Simulation summary

Calculations on substitutional Zr at the Ni site of the Σ5 (210)[001] symmetric tilt grain boundary in CsCl-type NiAl (substituting for Ni 0.3 Å from the boundary plane, one solute atom per 0.73 nm²) with r2SCAN (remark: not checked against measurements; a lower, rearranged form isn't counted) yield a ΔE_seg from a substitutional site in bulk NiAl (negative = attractive) of -1.64 eV.
Calculations on the gas-phase EI fragmentation pathway SnH3I + e⁻ → SnH2I + H⁺ + 2e⁻ with B2GP-PLYP-D3(BJ)//ωB97X-D3(BJ) (remark: not checked against measurements) yield a thermodynamic energy threshold E_thr at 0 K of 16.57 eV.